Computed values

## HgZnMgTe₃ [Imm2, #44]
PET-MAD-S 1.6 (machine-learned potential) results
average volume per atom: 32.4 Å3/atom

## Zr₅SnN₈ [F4̄3m, #216]
HSE06@PBE results
calculated bandgap: 2.05 eV